DFT results

- Ir2 S1 Sb2 Te1 in No. 4: r2SCAN conduction-band effective mass 0.47 m_0
- Al2 Ni2 Se5 in No. 164: rVV10 (remark: not the ground state; doubtful) mean density of states in a window of roughly ±0.2 eV centred on E_F 0.463 states/eV per atom, shear modulus (VRH average) 20.78 GPa, Hill-averaged Young's modulus 54.01 GPa, elastic stiffness constant C11 102.5 GPa, elastic stiffness constant C12 34.54 GPa, elastic stiffness constant C13 20.82 GPa
- Al3 Ir1 Ti2 in No. 194: r2SCAN unit-cell parameter a 5.145 Å, lattice parameter c 8.112 Å
- Ba2NiF6 in P-3m1: HSE06 atomic volume 14.5 A^3/atom
- Zn4SeTe3 in P-43m, Sb substituting for Zn, 1 in 16: r2SCAN+D3(BJ) computed widest DOS gap near the Fermi level E_F 1.044 eV, computed energy separation between the highest filled and lowest empty states 0.000 eV
- Al5 Co1 Sc3 in No. 38, V(Al)^0 defect (6-fold site), 36-atom supercell: r2SCAN+rVV10 mean density of states in a window of roughly ±0.4 eV centred on E_F 0.596 states/eV per atom
- InGaTe2, Zn substituting for In in a sheet, 1 in 9: r2SCAN substitution energy E_sub 0.84 eV
- Cr4VTe8 in P-3m1, Bi substituting for Te (3-fold site), 1 in 16: HSE06 (remark: doubtful) cell spin magnetic moment 28.8 Bohr magnetons
- Ba1 Cu1 Ge3 in No. 42: BEEF-vdW computed bandgap energy 0.00 eV
- Ga2 Mg6 Sr1 in No. 123, Cd(Mg) defect (site 1 of 3), substituted fraction x = 1/24: vdW-DF-cx mean density of states in a window of roughly ±0.4 eV centred on E_F 0.391 states/eV per atom
- Al3 Fe1 Si2 Zr3 in No. 189, (10-10) facet, film thickness 22.8 Å: PBEsol work function φ 3.66 eV
- Hf1 Ni1 Ru1 Si2 in No. 119: TM mean density of states in a window of roughly ±0.2 eV centred on E_F 0.451 states/eV per atom
- Ge2 Si1 Sn1 in No. 156, Sb(Si) defect (next to 1 Ge and 3 Si), substituted fraction x = 1/8: r2SCAN mean density of states in a window of roughly ±0.4 eV centred on E_F 0.221 states/eV per atom
- Ag1 Ca1 Pd1 Si2, (100) thin film, ~10 Å thick, outermost Ag replaced by Au: r2SCAN work function φ 4.23 eV
- Ga1 Rh3 in No. 139, (1 0 0) facet, film thickness 7.7 Å: r2SCAN computed bandgap energy 0.00 eV
- Hf2Ge in I4/mcm, (101) surface, 4.1 Å film: HSE06 (remark: doubtful: it includes the strain energy of another functional's geometry) surface energy 2.12 J/m2
- Bi1 Co2 Mg1 O6 in No. 146, V(Co)^0 defect (site 1 of 2), 40-atom supercell: HSE06 mean density of states in a window of roughly ±0.4 eV centred on E_F 0.086 states/eV per atom
- SrMoF6 in I4/m, (110) surface, 8.7 Å film: AM05 work function φ 4.48 eV
- Fe2 Nb1 V1 in No. 123, (1 1 0) facet, film thickness 5.9 Å: LDA (remark: doubtful) work function φ 4.32 eV
- Ag3 Pd2 Pt1 in No. 164: SOGGA shear modulus (VRH average) 53.86 GPa, Hill-averaged Young's modulus 146.7 GPa, elastic stiffness constant C11 275.6 GPa, elastic stiffness constant C12 135.5 GPa, elastic stiffness constant C13 122.1 GPa, elastic stiffness constant C33 279.7 GPa
- B2 SmTl, (1 1 0) facet, film thickness 5.5 Å: PBEsol+SOC surface energy 0.73 J/m2
- SnSb2Te4 in R-3m, Ti substituting for Sb, 1 in 8: MVS cell spin magnetic moment 1 Bohr magnetons, highest spin magnetic moment among all atomic sites 0.992 Bohr magnetons
- Co1 Fe3 Ni1 in No. 99, (1 1 0) facet, film thickness 5.2 Å: HSE06 (remark: doubtful: it includes the strain energy of another functional's geometry) surface energy 1.76 J/m2
- Mn1 Sn2 in No. 140: PBEsol highest spin magnetic moment among all atomic sites 2.260 Bohr magnetons; vs experimental value: ordered moment = 2.33 μB (tetragonal, for Mn, 4.2 K)
- Ni6Zn8Ga in R-3, (0001) surface, 9.7 Å film: HSE12s work function φ 3.98 eV
- Mo1 S8 Ta1 V2 in No. 44: LDA (remark: doubtful: it includes the strain energy of another functional's geometry) formation energy from the elements -1.19 eV per atom
- Al4 Cu4 In3 Sc4 Sn1 in No. 71: r2SCAN mean density of states in a window of roughly ±0.4 eV centred on E_F 0.463 states/eV per atom, excess enthalpy over a mechanical mixture of Pmmm ScCuAlSn and Pmmm ScCuAlIn -3.143 meV atom⁻¹
- B15 Ga3 O1 P17 in No. 157: PBEsol mean density of states in a window of roughly ±0.4 eV centred on E_F 0.096 states/eV per atom
- W8Mo in I4/mmm, (110) surface, 13.4 Å film: PBEsol work function φ 4.92 eV
- Co4 Ni4 Pd5 in No. 87: PBEsol crystallographic density D_x 10.54 g/cm^3, average nearest-neighbor distance 2.477 Å, unit-cell parameter a 9.344 Å, lattice parameter c 3.619 Å, mean separation ⟨d⟩ between palladium and its 12 closest neighbors 2.617 Å
- Ga8P3As5 in Cm, neutral Ga vacancy (site 6 of 8), 32-atom cell: r2SCAN mean outward NN displacement Δr around the defect -0.179 Å, largest displacement magnitude among host-lattice atoms 0.201 Å
- Au2 Mn1 in No. 62: r2SCAN mean density of states in a window of roughly ±0.4 eV centred on E_F 0.397 states/eV per atom, highest spin magnetic moment among all atomic sites 4.166 Bohr magnetons; vs experimental value: Au2 Mn1 (CaC2 type, I4/mmm): ordered moment = 3 μB (for Mn)